Sn4S2TeSe (Pm), at 3 GPa by PBEsol => longest Se bond length in the first coordination shell 2.769 Å, relative volume variation -6.963 %
ordered Sn0.25Ge0.75Se0.5S0.5 (Pm, no. 6), +3% biaxial strain in the (001) plane by rev-vdW-DF2 => longest Se bond length in the first coordination shell 3.399 Å, perpendicular strain ε⊥ along the (001) normal -1.485 %
ordered PbS0.25Se0.25Te0.5 (Pmm2, no. 25), +1.6% biaxial strain in the (010) plane by r2SCAN => longest Se bond length in the first coordination shell 3.225 Å
Li2PbHfSe4 (Pmm2), at 3 GPa by PBEsol => longest Se bond length in the first coordination shell 2.819 Å, relative volume variation -7.125 %
ordered W0.75Mo0.25Se2 (Pmm2, no. 25) by rev-vdW-DF2 => longest Se bond length in the first coordination shell 2.546 Å
Cu3NbSe2S2 (Cmm2), +1% biaxial strain in the (001) plane by r2SCAN => longest Se bond length in the first coordination shell 2.493 Å, perpendicular strain ε⊥ along the (001) normal -0.308 %
W4S3Se5 (Cm), -0.75% biaxial strain in the (100) plane by PBE+D3(BJ) => longest Se bond length in the first coordination shell 2.533 Å, perpendicular strain ε⊥ along the (100) normal 0.279 %
ZrSe3 (P21/m), -0.75% uniaxial strain along [100] by r2SCAN+D3(BJ) => longest Se bond length in the first coordination shell 2.868 Å, average strain perpendicular to the loading direction 0.096 %